formula; space group; method; result
Nb4W3Mo; Pmmm; r2SCAN meta-GGA; "shortest Nb–Mo distance 2.78 Å; shortest Nb–W distance 2.79 Å"
Bi2In2Te5; P-3m1; r2SCAN+rVV10; ρ 7.30 g cm⁻³
tricobalt boride; Cmcm; r2SCAN meta-GGA; "average Bader charge of Co 0.13 e; average Bader charge of B -0.39 e"
V2Pt9Ga; P4/mmm; r2SCAN meta-GGA; "main component Vzz of the EFG tensor at V -2.93 ×10²¹ V/m²; electric field gradient asymmetry η at the vanadium nucleus 0.00; abs(CQ) for V 3.68 MHz; maximum vanadium nuclear quadrupole resonance (NQR) frequency 0.788 MHz; main component Vzz of the EFG tensor at Ga 0.55 ×10²¹ V/m²; electric field gradient asymmetry η at the gallium nucleus 0.00"
K3NbO(AsO4)2; Pnma; r2SCAN shifted to the HSE06 gap; "long-wavelength refractive index 1.72; ε∞ 2.94; refractive index n (λ = 589 nm) 1.74; double refraction at long wavelengths 0.034; refractive-index anisotropy at 589 nm 0.033; Abbe coefficient 39"
MnNiP4; P2/m; r2SCAN meta-GGA; "unscreened free-carrier plasma energy ħω_p 2.50 eV; minimum unscreened plasma energy over polarizations 1.13 eV; lowest bulk plasmon energy 22.23 eV; interband absorption edge 0.54 eV; solar absorptivity of the opaque material 50 %; daylight transmittance of a 10 nm film 21 %"
CaSc2Ga3; P4/mmm; r2SCAN meta-GGA; "average Bader charge of Ca 1.28 e; average Bader charge of Sc 1.40 e; average Bader charge of Ga -1.36 e"
Ca2RhRuO6; P21/c; r2SCAN meta-GGA; "effective hole mass along a direction tilted 13° from the normal to the a–b plane 2.0 mₑ; hole eff. mass (13° from a) 2.8 mₑ; b-axis hole effective mass 3.0 mₑ"
Ba12Pd6Ag; Im-3; r2SCAN meta-GGA; "average Bader charge of Ba 0.92 e; average Bader charge of Pd -1.46 e; average Bader charge of Ag -1.48 e"
AlB2-type niobium diboride; P6/mmm; r2SCAN meta-GGA; bulk modulus K 297 GPa
K3BiNp2Se6; C2/m; r2SCAN+rVV10; maximum spin moment within an atomic sphere 3.75 μ_B
HfZr2Rh2CuAl3; Amm2; r2SCAN meta-GGA; "C_abs/V of a small sphere in water (400–700 nm) 13 μm²/μm³; C_abs/V of a small sphere in water (700–1350 nm) 3.5 μm²/μm³"